the learned potential PET-OMATPES run on NaYbSi2O6 (C2/c) finished: MLIP energy of the lowest competing structure found relative to the crystal (both relaxed with the same MLIP) = 118 meV/atom
r2SCAN meta-GGA run on Rb3Sb7 (P63) finished: mass per unit volume = 3.85 g/cc, formation energy with respect to competing phases = 23 meV/atom, E_coh = 2.36 eV/atom
r²SCAN+rVV10 run on ScPdAs (F-43m) finished: G = 44 GPa, E = 117 GPa
r2SCAN meta-GGA run on Cu2SO4 (Fddd) finished: mass per unit volume = 4.21 g/cc, formation energy with respect to competing phases = 73 meV/atom, E_coh = 4.13 eV/atom; vs observed: density 3.605 g/cm³
r²SCANh run on rubidium niobate (RbNbO3) (Pm-3m) finished: computed min. direct gap = 3.13 eV, mass per unit volume = 5.76 g/cc, formation energy with respect to competing phases = 59 meV/atom
r²SCAN+rVV10 run on tungstia (WO3) (R3) finished: computed electronic band gap = 2.7 eV; vs observed: WO3 (P21/c): band gap 2.62 eV
DFT (PBEsol) run on TlTh2Te6 (Immm) finished: net spin moment = 0.0 μB per atom
DFT (PBE) run on Na3Sr2Ir3O12 (P-62m) finished: mass per unit volume = 6.33 g/cc, formation energy with respect to competing phases = -25 meV/atom, E_coh = 4.71 eV/atom, Fermi-level density of states = 0.38 per eV per atom
r2SCAN meta-GGA run on manganese(II) carbodiimide (MnCN2) (I-42d) finished: largest altermagnetic band splitting = 0.13 eV, mean altermagnetic spin-splitting energy ⟨ΔE⟩ = 0.023 eV, altermagnetic (AM) stabilisation energy ΔE = min(E_non-AM) − min(E_AM) = 17.8 meV per magnetic atom
r²SCAN+U+rVV10 run on CsNiWCl6 (P312) (remark: the magnetic order is undecided) finished: maximum on-site magnetic moment = 1.92 μB, magnetisation μ_0M = 0.04 T, lowest energy among non-FM spin configurations, referenced to FM = -19 meV per magnetic atom
r2SCAN meta-GGA run on B19 WIr finished: G = 195 GPa, E = 496 GPa
r2SCAN meta-GGA run on ScCo3B2 (P6/mmm) finished: maximum on-site magnetic moment = 0.55 μB, magnetisation μ_0M = 0.00 T, Fermi-level spin polarization magnitude = 0.0 %